HSE06 gives ScZnRhO4 (scandium zinc rhodium oxide) (Imma) a computed band gap of 2.63 eV.
AM05 gives RuRh2Al3 (P4/mmm) (on the lattice of RuCo2Al3) a computed band gap of 0.00 eV.
HSE06 predicts that ZnSnSe (P3m1) (on the lattice of HgSnSe) has a minimum optical phonon frequency ω_min at the Γ point (imaginary modes negative) of 47.51 cm^-1.
HSE06 predicts that PdPbF6 (palladium lead fluoride) (R-3) (remark: doubtful: it relaxed to a cell whose proportions differ from the given one's by over 8%; without LO-TO splitting) has an ω_max(Γ) of 576 cm^-1.
r2SCANh gives chalcopyrite AgInSe2 (I-42d) (+1.5% biaxial strain in the (110) plane) a computed band gap of 0.98 eV. Measurements on unstrained AgInSe2 (chalcopyrite, I-42d) find a band gap of 1.24 eV.
HSE06 gives RbBrF2 (R-3m) (-0.75% (0001) biaxial strain) a minimum optical phonon frequency ω_min at the Γ point (imaginary modes negative) of 69.53 cm^-1.
r2SCAN gives Ge3SiO8 (Immm) a heat of formation of -2.07 eV/atom.
HSE06 predicts that TiAl3-type Pd3In (I4/mmm) (+1% biaxial strain in the (110) plane) has a computed band gap of 0.00 eV.